Calculated properties

Compound	Symmetry	Case	Theory	Remark	Result
Mg2Hg2Te3Se	Fmm2, orthorhombic	-	PET-MAD-S 1.6 (machine-learned potential)	-	formation enthalpy -0.69 eV per atom
ScRuCo2C	P4/mmm	-	optB88-vdW	-	V/N 11.9 Å3/atom
As2SSe2	R-3m, rhombohedral	-	r2SCAN+D3(BJ)	-	V/N 22.0 Å3/atom
CaNi2Ga intermetallic	R-3m, rhombohedral	-	PET-OMat-S (machine-learned potential)	-	lowest Γ-point phonon frequency excluding acoustic modes (imaginary reported as negative) 102.5 cm⁻¹
Sc2CSb	P6_3/mmc, hexagonal	-	MACE-MPA-0 (machine-learned potential)	-	compression modulus 90 GPa
NbFe4Au intermetallic	F-43m, cubic	-	r2SCAN+rVV10	-	formation enthalpy -0.03 eV per atom
cesium gold iodide (Cs2AuI)	Cmcm, orthorhombic	-	r2SCAN+D3(BJ)	-	calculated minimum direct band gap 1.297 eV
barium scandium zirconium oxide (Ba3Sc2ZrO9)	P-3m1, trigonal	+4.5% biaxial strain parallel to (11-20)	HSEsol+SOC	-	average DOS within approximately ±0.4 eV of the Fermi level 0.578 states/eV per atom; energy difference ΔE with respect to the unstrained lattice 40.65 meV/atom; average in-plane normal stress (+ tensile, − compressive) 9.108 GPa
MgPb2SSe2	Cmc2_1, orthorhombic	-	PET-MAD-S 1.6 (machine-learned potential)	-	arithmetic mean of the Voigt and Reuss shear moduli 15.64 GPa; Hill Young's modulus E_H 39.60 GPa; Poisson's ratio (Voigt–Reuss–Hill average) 0.266; longitudinal sound speed in the polycrystalline material 2.790 km/s; polycrystalline transverse sound velocity 1.575 km/s; θ_D from the mean sound velocity 172.6 K
Au2PdIn intermetallic	I4/mmm, tetragonal	-	AM05	-	calculated band-gap energy 0.00 eV
LiAgS	F-43m	-	DFT (LDA)	doubtful: the cell is unstable against strain in DFT	C11 66.30 GPa; C12 74.65 GPa; C44 6.85 GPa
Lu2O2Te	P-3m1, trigonal	-	DFT (r2SCAN)	doubtful	static dielectric constant 14.7